[r2SCAN meta-GGA] trigonal Mo2Al (No. 164), (10-11) facet, 4.4 Å slab: surface energy γ = 2.46 J m⁻²
[DFT (PBEsol)] RbBS3 (P21/c), (001) surface, 8.4 Å film: surface energy γ = 0.31 J m⁻²
[HSE12] orthorhombic BaIrAs2 (No. 63), (1 0 0) facet, 11.5 Å slab (remark: doubtful: it includes the strain energy of another functional's geometry): surface energy γ = 0.89 J m⁻²
[DFT-LDA] trigonal Au7Ag2 (No. 162), (10-10) facet, 8.6 Å slab (remark: doubtful: it includes the strain energy of another functional's geometry): surface energy γ = 1.62 J m⁻²
[GAM] tetragonal Ir2Co3 (No. 139), (1 1 0) facet, 7.5 Å slab (remark: doubtful: it includes the strain energy of another functional's geometry): surface energy γ = 2.71 J m⁻²
[r2SCAN+SOC] cubic VWMoRu (No. 216), (1 1 0) facet, 6.5 Å slab: surface energy γ = 2.97 J m⁻²
[PET-OMat-S+D3(BJ) (machine-learned potential)] tetragonal Cd3Zn2S3Te2 (No. 119), (1 0 0) facet, 8.4 Å slab: surface energy γ = 0.44 J m⁻²
[HSE06 hybrid DFT] tetragonal CaCu2GeS4 (No. 121), (1 0 0) facet, 8.7 Å slab: surface energy γ = 0.67 J m⁻²